First-principles data

amorphous Si₀.₆₃La₀.₃₇O₁.₂₇₅N₀.₃₆ by r2SCAN+rVV10 (remark: a learned potential made the glass) -> electronic dielectric constant 3.48, static dielectric constant 13.5
amorphous Sn68Zn14Hf12Ge6 oxide by r2SCAN+rVV10 (remark: a learned potential made the glass) -> electronic dielectric constant 4.19, static dielectric constant 14.7